Computed values

formula & space group & system & theory & result \\
\hline
Nb4As3P & C2 & - & r2SCAN & lattice parameter along the a axis 4.847 Å; unit cell dimension b 11.68 Å; lattice parameter c 4.847 Å \\
monoclinic ordered Hf₀.₅Zr₀.₅S₂ & #12 & sheet, 1-layer & PBE+D3(BJ) & enthalpy of formation -1.58 eV/atom \\
YGaO3 & R-3c & - & r2SCAN & harmonic mean of the directional hole effective masses 1.259 m_e \\
monoclinic platinum palladium selenide (PtPdSe₄) & #14 & I_Se (site 2 of 2), 1 out of 16 & rev-vdW-DF2 & lattice parameter along the a axis 5.957 Å; unit cell dimension b 7.865 Å; lattice parameter c 5.809 Å; average of the 3 shortest interatomic distances from the doping site 2.787 Å; relative change in mean atomic volume 1.937 % \\
orthorhombic ordered ZnS₀.₄Se₀.₄Te₀.₂(010) surface & #44 & t_film = 8.0 Å & r2SCAN & computed lowest direct band-gap energy E_dir 2.016 eV \\
tetragonal ordered GaP₀.₅Sb₀.₅ & #122 & - & r²SCAN+D3(BJ)-ATM & maximum zone-centre vibrational frequency of the computational cell 361.6 cm-1 \\
rhombohedral Hf₄C₃N(112̄0) surface & #166 & t_film = 6.6 Å & PBE & surface energy 3.34 J m-2 \\
tetragonal ordered Mg₀.₅Zn₀.₅O(110) surface & #123 & t_film = 10.6 Å & PBE+D3(BJ) & ionization potential (IP) 4.46 eV \\
trigonal TiSi₃O₈ & #156 & - & PBEsol & volume per atom 18.7 Å3/atom \\
monoclinic aluminum gallium arsenide (AlGa₅As₆) & #8 & - & PBE & enthalpy of formation -0.37 eV/atom \\
monoclinic lanthanum silver tungsten oxide (LaAgW₂O₈) & #12 & - & PBEsol & lattice parameter along the a axis 10.29 Å; unit cell dimension b 11.13 Å; lattice parameter c 7.337 Å; ρ 7.555 g/cm³; mean distance to the closest neighbouring atom 1.916 Å; conventional unit-cell parameter β 129.0 degrees \\
monoclinic titanium iridium bromide (TiIrBr₆) & #15 & - & rev-vdW-DF2 & volume per atom 26.7 Å3/atom \\